Simulation summary

formula  system  theory  remark  isotropic hyperfine parameter a for In-115 [MHz]  principal ¹¹⁵In hyperfine coupling constant of least magnitude [MHz]  principal value of A(¹¹⁵In) with the second-largest magnitude [MHz]  ¹¹⁵In hyperfine interaction along the principal axis of strongest coupling [MHz]
non-crystalline In–Ga–Zn oxide with [In]:[Ga]:[Zn] = 2:1:2  In atom (neighbours O at 2.05, 2.07, 2.16 and 2.23 Å; nearest metal Zn at 2.98 Å; 2.13 Å from the defect) with the most spin in its sphere at an O vacancy (charge +1; the missing O was bonded to 1 In, 1 Ga and 1 Zn; nearest metals In at 2.1 Å, Zn at 2.2 Å, Ga at 2.5 Å, Zn at 3.4 Å and Zn at 3.5 Å)  DFT (r2SCAN)  not checked against measurements; a learned potential made the glass; it may ionize in a larger cell; this method's Ga and In couplings were 30 to 70% too small in two measured radicals; the isotropic part lacks core polarization; this form is never the stable one in HSE06  2908  2829  2832  3063
amorphous InGaZnO<sub>4</sub> quenched at 270 K/ps  In atom (neighbours O at 2.07, 2.08, 2.15 and 2.17 Å; nearest metal Zn at 2.91 Å; 4.4 Å from the defect) at an O vacancy (charge +1; the missing O was bonded to 2 In and 1 Ga; nearest metals In at 2.0 Å, In at 2.1 Å, Ga at 2.3 Å, Ga at 3.5 Å and In at 3.8 Å)  HSE06 on r2SCAN geometries  not checked against measurements; a learned potential made the glass; this method's Ga and In couplings were 30 to 70% too small in two measured radicals; the isotropic part lacks core polarization; this form is never the stable one in HSE06  163  161  161  168
non-crystalline In–Ga–Zn oxide with [In]:[Ga]:[Zn] = 2:3:1  In atom (neighbours O at 2.17, 2.18, 2.19, 2.21 and 2.36 Å; H at 1.98 Å; nearest metal In at 2.98 Å; 1.98 Å from the defect) at an O vacancy holding one H (charge 0; as H on metal; the missing O was bonded to 1 In and 2 Ga; nearest metals Ga at 1.8 Å, Ga at 1.9 Å, In at 2.2 Å, Ga at 3.5 Å and Ga at 3.8 Å)  DFT (r2SCAN)  not checked against measurements; a learned potential made the glass; this method's Ga and In couplings were 30 to 70% too small in two measured radicals; the isotropic part lacks core polarization; this form is never the stable one in HSE06  209  198  199  230
amorphous In-Ga-Zn oxide (In:Ga:Zn = 3:1:1)  In atom (neighbours O at 2.06, 2.13, 2.16, 2.19 and 2.22 Å; nearest metal In at 3.22 Å; 2.58 Å from the defect) at an O vacancy holding one H (charge 0; as H on metal; the missing O was bonded to 4 In; nearest metals In at 2.1 Å, In at 2.1 Å, In at 2.6 Å, In at 2.6 Å and In at 2.9 Å)  LAK on r2SCAN geometries  not checked against measurements; a learned potential made the glass; it may ionize in a larger cell; the isotropic part lacks core polarization; this form is never the stable one in HSE06  213  198  199  241
amorphous In-Ga-O with In:Ga = 2:1  In atom (neighbours O at 2.10, 2.11, 2.11, 2.14 and 2.21 Å; nearest metal Ga at 3.06 Å; 2.36 Å from the defect) at an O vacancy (charge +1; the missing O was bonded to 4 In; nearest metals In at 2.1 Å, In at 2.2 Å, In at 2.4 Å, In at 2.5 Å and Ga at 3.4 Å)  LAK on r2SCAN geometries  not checked against measurements; a learned potential made the glass; it may ionize in a larger cell; the isotropic part lacks core polarization; this form is never the stable one in HSE06  344  332  333  367
non-crystalline In–Ga–Zn oxide with [In]:[Ga]:[Zn] = 1:2:1  In atom (neighbours O at 2.03, 2.11, 2.14, 2.20 and 2.36 Å; nearest metal Ga at 3.15 Å; 2.75 Å from the defect) at an O vacancy (charge +1; the missing O was bonded to 3 In; nearest metals In at 2.0 Å, In at 2.2 Å, In at 2.8 Å, Ga at 3.3 Å and Ga at 3.9 Å)  HSE06 on r2SCAN geometries  not checked against measurements; a learned potential made the glass; this method's Ga and In couplings were 30 to 70% too small in two measured radicals; the isotropic part lacks core polarization; this form is never the stable one in HSE06  94.0  93.0  94.0  96.0
amorphous In-Ga-O with In:Ga = 1:2  In atom (neighbours O at 2.08, 2.13, 2.17, 2.18, 2.25 and 2.36 Å; nearest metal Ga at 2.98 Å; 6.02 Å from the defect) at an O vacancy holding one H (charge 0; as H on metal; the missing O was bonded to 2 In and 1 Ga; nearest metals Ga at 1.6 Å, In at 2.2 Å, In at 2.7 Å, Ga at 3.1 Å and Ga at 3.4 Å)  HSE06 on r2SCAN geometries  not checked against measurements; a learned potential made the glass; this method's Ga and In couplings were 30 to 70% too small in two measured radicals; the isotropic part lacks core polarization; this form is never the stable one in HSE06  229  222  223  243
amorphous In-Ga-O with In:Ga = 1:1  In atom (neighbours O at 2.13, 2.19, 2.22, 2.23, 2.23 and 2.29 Å; nearest metal Ga at 3.09 Å; 4.83 Å from the defect) at an O vacancy (charge +1; the missing O was bonded to 1 In and 2 Ga; nearest metals Ga at 1.7 Å, Ga at 1.7 Å, In at 2.6 Å, In at 3.6 Å and In at 3.9 Å)  DFT (r2SCAN)  not checked against measurements; a learned potential made the glass; this method's Ga and In couplings were 30 to 70% too small in two measured radicals; the isotropic part lacks core polarization; this form is never the stable one in HSE06  65.2  63.3  63.8  68.5
amorphous In-Ga-Zn oxide (In:Ga:Zn = 3:1:2)  In atom (neighbours O at 2.10, 2.16, 2.16 and 2.24 Å; nearest metal Zn at 3.01 Å; 2.1 Å from the defect) with the most spin in its sphere at an O vacancy (charge +1; the missing O was bonded to 3 In and 1 Zn; nearest metals Zn at 1.7 Å, In at 2.1 Å, In at 2.4 Å, In at 2.7 Å and In at 3.4 Å)  DFT (r2SCAN)  not checked against measurements; a learned potential made the glass; it may ionize in a larger cell; this method's Ga and In couplings were 30 to 70% too small in two measured radicals; the isotropic part lacks core polarization; this form is never the stable one in HSE06  3123  3057  3062  3251
amorphous In-Ga-Zn oxide (In:Ga:Zn = 5:1:3)  In atom (neighbours O at 2.07, 2.13, 2.20, 2.24 and 2.29 Å; H at 1.96 Å; nearest metal Zn at 3.02 Å; 1.96 Å from the defect) at interstitial H (charge 0; as H on metal; nearest metals Zn at 1.8 Å, In at 2.0 Å, In at 2.7 Å, Zn at 2.9 Å and Zn at 3.6 Å)  LAK on r2SCAN geometries  a learned potential made the glass; the structure isn't a minimum in HSE06; the isotropic part lacks core polarization; this form is never the stable one in HSE06  -51.0  -7.0  -72.0  -75.0
non-crystalline In–Ga–Zn oxide with [In]:[Ga]:[Zn] = 3:2:1  In atom (neighbours O at 2.13, 2.15, 2.16, 2.17, 2.18 and 2.42 Å; nearest metal Ga at 2.86 Å; 5.12 Å from the defect) at an O vacancy holding one H (charge 0; as H on metal; the missing O was bonded to 1 Ga and 3 Zn; nearest metals Zn at 1.7 Å, Ga at 1.8 Å, Zn at 2.0 Å, In at 3.2 Å and Ga at 3.5 Å)  HSE06 on r2SCAN geometries  not checked against measurements; a learned potential made the glass; this method's Ga and In couplings were 30 to 70% too small in two measured radicals; the isotropic part lacks core polarization; this form is never the stable one in HSE06  42.2  38.5  38.9  49.3
non-crystalline In–Ga–Zn oxide with [In]:[Ga]:[Zn] = 1:1:2  In atom (neighbours O at 2.09, 2.10, 2.13, 2.25, 2.33 and 2.56 Å; nearest metal Zn at 3.21 Å; 3.46 Å from the defect) at interstitial H (charge 0; as H on metal; nearest metals Zn at 1.6 Å, Zn at 2.1 Å, Zn at 2.8 Å, Zn at 3.2 Å and In at 3.3 Å)  LAK on r2SCAN geometries  a learned potential made the glass; the structure isn't a minimum in HSE06; the isotropic part lacks core polarization; this form is never the stable one in HSE06  -25.4  -24.9  -25.5  -25.8
amorphous In-Ga-O with In:Ga = 1:5  In atom (neighbours O at 2.05, 2.06, 2.11, 2.19 and 2.27 Å; nearest metal Ga at 3.24 Å; 4.85 Å from the defect) at an O vacancy holding two H (charge +1; as H2; the missing O was bonded to 1 In and 2 Ga; nearest metals Ga at 1.9 Å, Ga at 2.2 Å, In at 2.4 Å, Ga at 3.3 Å and Ga at 3.6 Å)  HSE06 on r2SCAN geometries  not checked against measurements; a learned potential made the glass; this method's Ga and In couplings were 30 to 70% too small in two measured radicals; the isotropic part lacks core polarization; this form is never the stable one in HSE06  132  130  130  136
non-crystalline In–Ga–Zn oxide with [In]:[Ga]:[Zn] = 4:1:1  In atom (neighbours O at 2.07, 2.12, 2.21, 2.21, 2.25 and 2.37 Å; nearest metal Ga at 3.08 Å; 3.73 Å from the defect) at an O vacancy holding one H (charge 0; as H on metal; the missing O was bonded to 2 In, 1 Ga and 1 Zn; nearest metals Zn at 2.0 Å, In at 2.3 Å, In at 2.3 Å, Ga at 2.3 Å and Ga at 3.3 Å)  DFT (r2SCAN)  not checked against measurements; a learned potential made the glass; it may ionize in a larger cell; this method's Ga and In couplings were 30 to 70% too small in two measured radicals; the isotropic part lacks core polarization; this form is never the stable one in HSE06  81.9  81.3  81.8  82.5
amorphous In-Ga-O with In:Ga = 3:1  In atom (neighbours O at 2.06, 2.13, 2.16, 2.20, 2.30 and 2.32 Å; nearest metal Ga at 3.04 Å; 4.37 Å from the defect) at an O vacancy (charge +1; the missing O was bonded to 1 In and 2 Ga; nearest metals Ga at 1.7 Å, In at 2.1 Å, Ga at 2.4 Å, Ga at 2.7 Å and Ga at 3.5 Å)  LAK on r2SCAN geometries  not checked against measurements; a learned potential made the glass; the isotropic part lacks core polarization; this form is never the stable one in HSE06  64.8  63.9  64.7  66.0
amorphous In-Zn-O with In:Zn = 1:2  In atom (neighbours O at 2.10, 2.16, 2.16, 2.22, 2.30 and 2.56 Å; nearest metal Zn at 3.06 Å; 4.36 Å from the defect) at interstitial H (charge 0; as H on metal; nearest metals Zn at 1.7 Å, In at 2.4 Å, Zn at 2.8 Å, In at 2.9 Å and Zn at 3.1 Å)  DFT (r2SCAN)  a learned potential made the glass; the structure isn't a minimum in HSE06; this method's Ga and In couplings were 30 to 70% too small in two measured radicals; the isotropic part lacks core polarization; this form is never the stable one in HSE06  -65.5  -63.1  -66.2  -67.1
non-crystalline In–Ga–Zn oxide with [In]:[Ga]:[Zn] = 1:1:4  In atom (neighbours O at 2.15, 2.16, 2.18, 2.23, 2.24 and 2.38 Å; nearest metal Ga at 3.04 Å; 5.19 Å from the defect) at an O vacancy (charge +1; the missing O was bonded to 1 In, 1 Ga and 1 Zn; nearest metals In at 1.9 Å, Zn at 2.2 Å, Ga at 2.8 Å, Zn at 3.1 Å and Zn at 3.3 Å)  LAK on r2SCAN geometries  not checked against measurements; a learned potential made the glass; it may ionize in a larger cell; the isotropic part lacks core polarization; this form is never the stable one in HSE06  122  121  121  124
non-crystalline In–Ga–Zn oxide with [In]:[Ga]:[Zn] = 1:4:1  In atom (neighbours O at 2.11, 2.11, 2.17, 2.19, 2.26 and 2.57 Å; nearest metal Ga at 3.29 Å; 5.13 Å from the defect) at an O vacancy (charge +1; the missing O was bonded to 1 Ga and 2 Zn; nearest metals Ga at 1.8 Å, Zn at 2.0 Å, Zn at 2.3 Å, Ga at 3.2 Å and Ga at 3.5 Å)  LAK on r2SCAN geometries  not checked against measurements; a learned potential made the glass; the isotropic part lacks core polarization; this form is never the stable one in HSE06  82.0  80.0  80.0  87.0
amorphous In-Zn-O with In:Zn = 2:1  In atom (neighbours O at 2.11, 2.12, 2.16, 2.19, 2.19 and 2.32 Å; nearest metal Zn at 2.97 Å; 3.42 Å from the defect) at interstitial H (charge 0; as H on metal; nearest metals Zn at 1.7 Å, In at 2.1 Å, Zn at 3.0 Å, Zn at 3.3 Å and In at 3.4 Å)  HSE06 on r2SCAN geometries  a learned potential made the glass; the structure isn't a minimum in HSE06; this method's Ga and In couplings were 30 to 70% too small in two measured radicals; the isotropic part lacks core polarization; this form is never the stable one in HSE06  -33.9  -33.6  -33.9  -34.2
non-crystalline In–Ga–Zn oxide with [In]:[Ga]:[Zn] = 2:1:1  In atom (neighbours O at 2.11, 2.13, 2.15, 2.21 and 2.30 Å; nearest metal Ga at 3.04 Å; 2.28 Å from the defect) at an O vacancy (charge +1; the missing O was bonded to 2 In and 2 Zn; nearest metals In at 2.1 Å, Zn at 2.2 Å, In at 2.3 Å, Zn at 2.5 Å and Zn at 3.5 Å)  DFT (r2SCAN)  not checked against measurements; a learned potential made the glass; it may ionize in a larger cell; this method's Ga and In couplings were 30 to 70% too small in two measured radicals; the isotropic part lacks core polarization; this form is never the stable one in HSE06  795  774  775  836
amorphous In-Zn-O with In:Zn = 1:3  In atom (neighbours O at 2.03, 2.10, 2.13, 2.21 and 2.32 Å; nearest metal Zn at 2.90 Å; 2.37 Å from the defect) at an O vacancy (charge +1; the missing O was bonded to 1 In and 3 Zn; nearest metals Zn at 2.0 Å, Zn at 2.2 Å, In at 2.4 Å, Zn at 2.8 Å and Zn at 3.4 Å)  DFT (r2SCAN)  not checked against measurements; a learned potential made the glass; it may ionize in a larger cell; this method's Ga and In couplings were 30 to 70% too small in two measured radicals; the isotropic part lacks core polarization; this form is never the stable one in HSE06  120  114  115  131
amorphous In-Zn-O with In:Zn = 1:5  In atom (neighbours O at 2.11, 2.12, 2.17, 2.20 and 2.26 Å; nearest metal In at 3.10 Å; 5.67 Å from the defect) at an O vacancy (charge +1; the missing O was bonded to 3 In; nearest metals In at 1.9 Å, In at 2.2 Å, In at 2.9 Å, Zn at 3.1 Å and Zn at 3.2 Å)  HSE06 on r2SCAN geometries  not checked against measurements; a learned potential made the glass; it may ionize in a larger cell; this method's Ga and In couplings were 30 to 70% too small in two measured radicals; the isotropic part lacks core polarization; this form is never the stable one in HSE06  21.9  21.8  21.8  22.1
non-crystalline In–Ga–Zn oxide with [In]:[Ga]:[Zn] = 1:3:6  In atom (neighbours O at 2.11, 2.11, 2.12, 2.20 and 2.24 Å; nearest metal Zn at 3.10 Å; 8.13 Å from the defect) at an O vacancy (charge +1; the missing O was bonded to 1 In and 2 Zn; nearest metals In at 2.0 Å, Zn at 2.5 Å, Zn at 2.9 Å, Zn at 2.9 Å and Zn at 3.0 Å)  LAK on r2SCAN geometries  not checked against measurements; a learned potential made the glass; it may ionize in a larger cell; the isotropic part lacks core polarization; this form is never the stable one in HSE06  33.7  33.3  33.4  34.4
amorphous In-Zn-O with In:Zn = 5:1  In atom (neighbours O at 2.15, 2.16, 2.17 and 2.23 Å; nearest metal Zn at 2.95 Å; 1.94 Å from the defect) with the most spin in its sphere at an O vacancy (charge +1; the missing O was bonded to 4 In; nearest metals In at 1.9 Å, In at 2.1 Å, In at 2.4 Å, In at 2.9 Å and In at 3.7 Å)  HSE06 on r2SCAN geometries  not checked against measurements; a learned potential made the glass; it may ionize in a larger cell; this method's Ga and In couplings were 30 to 70% too small in two measured radicals; the isotropic part lacks core polarization; this form is never the stable one in HSE06  3314  3243  3248  3450